Calculated properties

| Compound | Space group | System | Theory | Theoretical bandgap [eV] |
|---|---|---|---|---|
| C2H4N4 | P2_1/c | at 0.5 GPa | rVV10 | 4.54 |
| CH7N7O4 | Pc | - | rVV10 | 2.06 |
| Ti8Ni | I4/mmm | at 12 GPa | DFT-LDA | 0.00 |
| Hf6InGaN | F-43m | - | HSE12s | 0.00 |
| CaMgZnSi2 | I-4m2 | on the lattice of CaAgZnSi2 | HISS | 0.00 |
| ordered Nb0.5Ta0.5S1.75Te0.25 | Pm | - | HSEsol | 0.00 |
| ZnAu2Ga | P63/mmc | at 5 GPa | vdW-DF3-opt2 | 0.00 |
| URhGa5 | P4/mmm | +1.6% uniaxial strain along [100] | r2SCAN meta-GGA | 0.00 |
| ordered Ca3Sn0.5Si0.5O | P4/mmm | P4/mmm order with 33% unlike pairs | vdW-DF-C09 | 0.00 |
| BaSn | P4/mmm | - | DFT (PBEsol) | 0.00 |
| Ru4Pd4Ni | I4/mmm | - | DFT (PBEsol) | 0.00 |
| Li2Pb2Se3 | C2/m | on the lattice of Li2Sn2Se3 | sX-LDA | 0.32 |
| NaAg2AlF6 | Fm-3m | at 4.5 GPa | DFT (PBEsol) | 2.02 |
| Hf2TaS2Se4 | P3m1 | - | MS1 | 0.00 |
| RuIr | P-3m1 | -2% biaxial strain in the (0001) plane | DFT (PBEsol) | 0.00 |
| Mn2IrRh2PtAl2 | I-4 | - | HSE06 hybrid DFT | 0.00 |
| LaCr2SiGeC | P4mm | - | HSE06 hybrid DFT | 0.00 |
| CoWAs2 | P6_3/mmc | on the lattice of CoWP2 | PBEsol+DMFT | 0.00 |
| SnSi7C3Ge5 | R3m | - | OFR2 | 0.00 |
| potassium cyanide | Cc | at 1.5 GPa | DFT (PBEsol) | 4.80 |
| SrBiFeNbO6 | R3 | - | B1WC | 2.32 |
| Hf2SnV2S10 | P-3m1 | - | PBEsol+DMFT | 0.00 |
| C6H16CoN10O8 | P-1 | - | r2SCAN0 | 6.32 |
| NbMn2Ga | Fm-3m | spins alternating (001) planes | HSE12 | 0.00 |
| Ba5SnS6 | C2/m | +3% biaxial strain in the (100) plane | Hartree-Fock | 8.00 |
| ordered Cd0.5Mg0.5Se0.875Te0.125 | Pmm2 | - | DFT-LDA | 1.14 |
| ordered In0.125Ga0.125Al0.75P | Cm | - | r2SCAN0 | 3.22 |
| Mo3Pt5 | Pmm2 | - | SG4 | 0.00 |
| Sn2HfPbO6 | R3 | - | rev-vdW-DF2 | 0.93 |
| LaPtIn4Ga2 | P4/mmm | - | DFT-LDA | 0.00 |
| ordered Mg0.25Zn0.75WO4 | C2 | - | HSE06 hybrid DFT | 4.44 |
| Al2B6N5P3 | P3m1 | +1% uniaxial strain along [1-100] | AM05 | 0.17 |